Compound	Space group	Case	Functional	Remark	Result
Ag1 Co1 Cu1 Ni1	Pmm2	-	DFT (r2SCAN)	-	density of states within about 0.4 eV of the Fermi energy 0.690 states/eV per atom; spin polarization near the Fermi level -56.93 %; max. atomic spin moment ms 2.074 Bohr magnetons
Cu1 Si1 Tb1	P63/mmc	neutral copper monovacancy, 24-atom cell, from the pure elements	DFT (r2SCAN)	doubtful: it includes the strain energy of another functional's geometry	defect formation enthalpy ΔHf 1.25 eV
Ca4 Sr3	I4/mmm	(001) face, 15.1 Å film	r2SCAN+rVV10	-	surface formation energy 0.44 J m⁻²
Nb3 Ru1	Pm-3n	neutral ruthenium monovacancy, 32-atom cell, Ru-rich	r2SCAN+SOC	doubtful: it includes the strain energy of another functional's geometry	defect formation enthalpy ΔHf 4.52 eV
Au1 Ni4 Sn1	C2/m	-	DFT-PBEsol	-	atomic volume 12.9 A^3/atom
In1 Li2 Mg1	Fm-3m	(110) face, 11.7 Å film	r2SCAN+SOC	-	work function 3.78 eV
CoAg2Al2	Fmmm	-	DFT-PBEsol	-	total magnetic moment per atom 0.33 μ_B/atom
Fe3 Ni5	Cmmm	-	DFT-PBEsol	-	ρ 8.956 g cm⁻³; mean nearest-neighbour (NN) spacing 2.463 Å; a 6.995 Å; b-axis length 7.022 Å; length of lattice vector c 3.481 Å; mean nearest-neighbour (NN) distance of nickel for a coordination number of 12 2.472 Å